1. monoclinic VScO<sub>4</sub> in P2/c, under uniaxial strain of -2.4% in the [010] direction: DFT-r2SCAN E(ε) − E(0) 2.585 meV/atom, uniaxial tensile stress (negative in compression) -3.428 GPa
2. tetragonal TiRb<sub>2</sub>Cl<sub>4</sub>Br<sub>2</sub> in I4/mmm, (001) in-plane biaxial strain of +2.4%: DFT-PBEsol cell volume per atom 29.2 A^3/atom
3. monoclinic RbHSe in P2<sub>1</sub>/m: EV93 hole effective mass (harmonic mean over directions) 1.159 m_0
4. tetragonal GaRhIrSc in I-4m2: AM05 density of electronic states g(E) within roughly 0.4 eV on either side of the Fermi level 0.254 states/eV per atom
5. ZrAu2 in I4/mmm, on the lattice of NbAu2: WC density of electronic states g(E) within roughly 0.2 eV on either side of the Fermi level 0.746 states/eV per atom, mean magnitude of the group velocity on the Fermi surface 6.113 10⁵ m/s
6. cubic InCu<sub>4</sub>Lu in F-43m, (001) in-plane biaxial strain of +3.6%: DFT-HSE06 lowest q = 0 optical phonon frequency ν<sub>opt</sub> (minus sign if imaginary) 94.58 cm^-1
7. tetragonal Al<sub>2</sub>GaN<sub>3</sub> in I-4m2, (001) in-plane biaxial strain of -2%: DFT-PBEsol out-of-plane strain normal to (001) 2.153 %
8. orthorhombic Al<sub>2</sub>GaP<sub>3</sub> in Imm2: GLLB-SC computed bandgap 2.74 eV
9. thortveitite-type In<sub>2</sub>Ge<sub>2</sub>O<sub>7</sub>: MS1 computed bandgap 2.49 eV [experiment: band gap = 4.43 eV]
10. rhombohedral ordered AlAs<sub>0.2</sub>Sb<sub>0.8</sub> in R3m: MACE-MPA-0 (machine-learned potential) VRH shear modulus G 25.69 GPa, E<sub>VRH</sub> 66.75 GPa, single-crystal elastic constant C11 93.53 GPa, single-crystal elastic constant C12 37.37 GPa, single-crystal elastic constant C13 33.81 GPa, single-crystal elastic constant C33 101.9 GPa
11. tetragonal NbGaO<sub>4</sub> in I-4m2, at the lattice parameters of AlNbO<sub>4</sub>: M06-SX computed smallest direct gap 4.242 eV
12. HfTiAg in P4/nmm: vdW-DF3-opt2 cell volume per atom 18.5 A^3/atom